First-principles data

- Si₂Se (No. 63): r2SCANh total magnetic moment per atom 0.00 Bohr magnetons per atom
- AgInTe₂ (No. 122): r2SCAN meta-GGA total magnetic moment per atom 0.00 Bohr magnetons per atom
- Cu₂ZnSiTe₂Se₂ (No. 1): r2SCAN+rVV10 total magnetic moment per atom 0.00 Bohr magnetons per atom
- Co₂Sc₂O₃S₂ (No. 44): r2SCAN meta-GGA total magnetic moment per atom 0.00 Bohr magnetons per atom
- B2 CaCd (Pm-3m): r2SCAN meta-GGA total magnetic moment per atom 0.00 Bohr magnetons per atom
- Zn₂SeS (No. 122): r2SCAN meta-GGA total magnetic moment per atom 0.00 Bohr magnetons per atom
- Cu₄GaSn (No. 187): r2SCAN meta-GGA total magnetic moment per atom 0.00 Bohr magnetons per atom
- FeGa₃ (No. 136): r2SCAN meta-GGA total magnetic moment per atom 0.00 Bohr magnetons per atom
- La₂MgIr₂ (No. 15): r2SCAN meta-GGA total magnetic moment per atom 0.00 Bohr magnetons per atom
- In₄SeS₅ (No. 74): r2SCANh total magnetic moment per atom 0.00 Bohr magnetons per atom
- antifluorite Mg₂Sn: r2SCAN meta-GGA total magnetic moment per atom 0.00 Bohr magnetons per atom
- Ti₄FeSb₂ (No. 140): r2SCAN meta-GGA total magnetic moment per atom 0.00 Bohr magnetons per atom
- Mn2Be3B2 (C2/m): r2SCAN meta-GGA total magnetic moment per atom 0.00 Bohr magnetons per atom
- K2Bi2O5 (Ima2): r2SCAN+rVV10 total magnetic moment per atom 0.00 Bohr magnetons per atom
- Bi₄O₇ (No. 2): r2SCAN+rVV10 total magnetic moment per atom 0.00 Bohr magnetons per atom
- Ti₃GaAl₂ (No. 123): r2SCAN meta-GGA total magnetic moment per atom 0.00 Bohr magnetons per atom
- hexagonal CsMgCl3 (P63/mmc): r2SCAN meta-GGA total magnetic moment per atom 0.00 Bohr magnetons per atom
- TiTa₂O₆ (No. 12): r2SCAN meta-GGA (remark: the magnetic order is undecided) total magnetic moment per atom 0.11 Bohr magnetons per atom
- HgGeTe (No. 156): r2SCAN+rVV10 total magnetic moment per atom 0.00 Bohr magnetons per atom
- HP-Bi₂O₃: r2SCAN+rVV10 total magnetic moment per atom 0.00 Bohr magnetons per atom
- TaRuBe₄ (No. 216): MS2 total magnetic moment per atom 0.00 Bohr magnetons per atom
- Nb₆PtIn (No. 200): r2SCAN meta-GGA total magnetic moment per atom 0.00 Bohr magnetons per atom
- Zr3HgO (Cmcm): r2SCAN meta-GGA total magnetic moment per atom 0.00 Bohr magnetons per atom
- Fe₂Ti₂O₇ (No. 12): r2SCAN+U total magnetic moment per atom 0.00 Bohr magnetons per atom
- SrCaTe₂ (No. 164): r2SCAN meta-GGA total magnetic moment per atom 0.00 Bohr magnetons per atom
- Ni2In-type Rb₂S (No. 194): r2SCAN meta-GGA total magnetic moment per atom 0.00 Bohr magnetons per atom
- NaHfSe2 (P-3m1): r2SCAN meta-GGA total magnetic moment per atom 0.00 Bohr magnetons per atom
- Na₈Al₆Si₆O₂₅ (No. 195): HSE06 hybrid DFT total magnetic moment per atom 0.00 Bohr magnetons per atom
- In₃AlN₄ (No. 121): r2SCAN meta-GGA total magnetic moment per atom 0.00 Bohr magnetons per atom
- ZrNBr (R-3m): r2SCAN+rVV10 total magnetic moment per atom 0.00 Bohr magnetons per atom
- YFe₂Si₂ (No. 139): GGA-PBEsol total magnetic moment per atom 0.00 Bohr magnetons per atom
- SrCoF₆ (No. 166): r2SCAN+U total magnetic moment per atom 0.00 Bohr magnetons per atom